Calculated properties

Pca2_1 Hf0.5Zr0.5O2 (110) slab in vacuum (8 cation layers), c as the polar axis, Hf layers alternating with Zr layers, each surface carrying 4 adsorbed H2O per 37 Å²; r2SCAN on r2SCAN+rVV10 geometries (remark: the same calculation in r2SCAN+rVV10 missed its lab check); surface energy γ (mean of both faces, relative to the crystal and free H2O at 0 K) -0.67 J/m^2; total-energy change on adsorption per H2O added to the pristine slab (negative if stabilizing) -1.376 eV
a free-standing (-101) film of 8 cation layers cut from monoclinic (P21/c) ZrO2, with 5 H2O taken up on each face per 35 Å² cell; r2SCAN+rVV10 (remark: this method missed its lab check); surface energy γ (mean of both faces, relative to the crystal and free H2O at 0 K) -0.91 J/m^2; total-energy change on adsorption per H2O added to the pristine slab (negative if stabilizing) -1.130 eV
vacuum-separated HfO2 (101) slab containing 5 cation planes and constructed from the tetragonal structure (space group P42/nmc), reference cell for hkl: 3.6 × 3.6 × 5.2 Å, O → NH substitutions per face: 4 per 45 Å²; LDA on r2SCAN+rVV10 geometries (remark: not checked against measurements; it may have no barrier to the lower form; only metastable); surface energy γ (mean of both faces, relative to the crystal and free NH3 and H2O at 0 K) 2.97 J/m^2; relative energy ΔE with the bulk m-phase (P21/c) and isolated NH3 and H2O at 0 K as reference states 943.5 meV per cation; energy per O-to-NH exchange on the clean film by reaction with NH3 and loss of H2O (products minus reactants) 1.042 eV